Within harmonic transition-state theory on rev-vdW-DF2, the reaction CH3CH(CH3)OH* → CH3CH(CH2)OH* + H* on Ir(111) precovered with 1.9 (EtCp) per nm² (1.61 nm² cell) (remark: this method missed its lab check on clean surfaces' barriers; any barrier to entering the layer is left out; may be too fast, as any rise to the separated fragments isn't counted) is found to have a log10 of the reaction probability per collision from the gas (300 °C, if the layer doesn't block it) of -5.2.
Within LAK on r²SCAN geometries, a Ga atom (bonded to 4 O at 1.80 to 1.88 Å) (the lower in coupling of 2 such) in amorphous gallium-zinc oxide (1:1 Ga:Zn) (quenched structure 6, no defects) (remark: such values missed their lab check; a learned potential made the glass) is found to have a quadrupole coupling C_Q of ⁷¹Ga of -14.6 MHz.
the reaction Rh(PF3)* → Rh* + PF3* on Si-terminated MnP-type RhSi(011) (axes b < a < c) precovered with 15.2 Si per nm² (1.58 nm² cell) was studied in RPBE//rev-vdW-DF2 (remark: the surface itself rearranges; only an estimate, as no saddle converged; it binds differently on the clean surface), where its energy of the transition state less that on the clean surface, both relative to the gas equals -1.20 eV.
Within LAK on r²SCAN geometries, an In atom (bonded to 6 O; 3.02 Å from the defect) at interstitial H (charge +1; as a hydroxyl; nearest metals Zn at 2.6 Å, In at 2.6 Å, In at 2.7 Å, In at 2.7 Å and In at 2.8 Å) in amorphous oxide with a metal composition of In:Ga:Zn = 5:1:3 (remark: such values missed their lab check, which had only other elements; a learned potential made the glass) is found to have a quadrupole coupling C_Q of ¹¹⁵In of 140 MHz.
An O atom (bonded to 3 In and 1 Zn; 3.27 Å from the defect) at interstitial H (charge +1; as a hydroxyl; nearest metals In at 2.5 Å, In at 2.6 Å, In at 2.7 Å, In at 2.8 Å and In at 3.2 Å) in amorphous indium-zinc oxide (5:1 In:Zn) was studied in r²SCAN (remark: such values missed their lab check; a learned potential made the glass), where its quadrupole coupling C_Q of ¹⁷O equals 1.38 MHz and its field-gradient asymmetry η equals 0.70.
A Cl atom (in Cl2HOV; bonded to V; one of 2 alike) of the adsorbed product of the step O-VCl3* + H2O → O-VCl2(OH)* + HCl (earlier: VCl4 binds at O-H and loses Cl as HCl) on (101) face of alpha-cristobalite SiO₂ carrying 4.9 hydroxyls per square nanometre as single silanols (adsorbed at a surface density of 0.61 × 10¹⁴ per cm²) was studied in PBEsol ΔSCF on r²SCAN+rVV10 geometries (remark: not checked against measurements; the product may have lower forms), where its core-level Cl 2p3/2 binding-energy shift (relative to Cl bonded to H in gaseous HCl) equals -2.76 eV.
Cr on Zr's site in monoclinic ZrO2 in P21/c (charge 0, spin 1, about C1 symmetry, nucleus: Cr with 6 O at 1.79 to 2.33 Å, part of the defect and with the most spin) was studied in DD-PBE0 on HSE06 geometries (remark: transition-metal guests' couplings missed their lab check; the orbital term is left out, and may be large), where its isotropic ⁵³Cr hyperfine coupling a equals 28.9 MHz and its axial ⁵³Cr hyperfine coupling b (A∥ = a + 2b) equals -12.7 MHz.
Within r²SCAN, the 12 O atoms (those within 4 Å of the defect) at interstitial H (charge -1; as H on metal; nearest metals Ga at 1.6 Å, Ga at 2.7 Å, Ga at 3.2 Å, Ga at 3.2 Å and Zn at 3.4 Å) in amorphous Ga-Zn oxide (Ga:Zn = 5:1) (remark: not checked against measurements; a learned potential made the glass; usually not the lowest form at this charge; includes a lasting rearrangement of the glass; without the cell's charged background, about 0.2 eV higher per unit of positive charge) is found to have a mean initial-state O 1s binding-energy shift (relative to the same atoms without the defect) of -0.19 eV.
The band of the umbrella of GeH3 bonded to Ge (one mode per cell) at the reacting site after the step Ge2H6(g) → Ge2H5* + H* (at two bonded surface atoms (bare Si and bare Si)) on otherwise hydrogen-covered silicon (110) face (cell covering 1.3 square nanometres) was studied in GGA-PBEsol (remark: not checked against measurements; the product may have lower forms), where its infrared intensity (per cell, field normal to the surface) equals 46 km/mol.
Within r²SCAN, vacancy-mediated Ga diffusion in TaSi₂ in P6₂22 (Si-site species + V_Si pair, chemical-potential range cut off by elemental precipitation or spontaneous vacancies, stability against other compounds not imposed) (remark: this method missed its lab check; diffusion in real samples may be far faster) is found to have an activation energy of diffusion with equilibrium vacancies (Ta-rich) of 2.03 eV and an activation energy of diffusion with equilibrium vacancies (Si-rich) of 2.72 eV.
Within HSE06 + one-dimensional multiphonon theory, Zn replacing Ge in rutile GeO₂ in P4₂/mnm (M_tot = 3 μ_B at q = +1, M_tot = 2 μ_B at q = 0) (remark: other routes probably dominate; such values missed their lab check badly, and real capture can be far faster) is found to have a direct multiphonon capture cross-section at 300 K (hole capture at charge 0) of 4.1e-23 cm², a direct multiphonon capture cross-section at 150 K (hole capture at charge 0) of 2.3e-23 cm², a direct multiphonon capture cross-section at 450 K (hole capture at charge 0) of 7.4e-23 cm², a direct multiphonon capture coefficient at 300 K (hole capture at charge 0) of 4.2e-16 cm³/s and an activation energy of the capture cross-section near 300 K (hole capture at charge 0) of 0.04 eV.
An O atom (neighbours In at 2.10 Å (which has 3 O), In at 2.10 Å (5 O), In at 2.24 Å (6 O); 2.3 Å from the defect) at an O vacancy (charge 0; the missing O was bonded to 4 In; nearest metals In at 1.4 Å, In at 2.0 Å, In at 2.4 Å, In at 2.8 Å and Zn at 3.7 Å) in amorphous indium-zinc oxide (2:1 In:Zn) was studied in r²SCAN with a full core hole (remark: such values missed their lab check; a learned potential made the glass), where its shift of the onset of the O K-edge absorption (relative to the same atom without the defect) equals -0.27 eV and its shift of the centroid of the O K-edge absorption (relative to the same atom without the defect) equals 0.11 eV.